DFT (r2SCAN) predicts that a neutral $\mathrm{Ga_{La}}$ center in monoclinic LaGaSe$_{2}$ [No. 6] (24-atom simulation cell) has a computed width of the largest electronic gap close to E$_{F}$ of 0.680 eV and a computed energy gap between occupied and unoccupied states of 0.000 eV.
DFT (LDA) predicts that rhombohedral LaScTiRuO$_{6}$ [No. 146] has a computed band gap E$_{g}$ of 0.97 eV.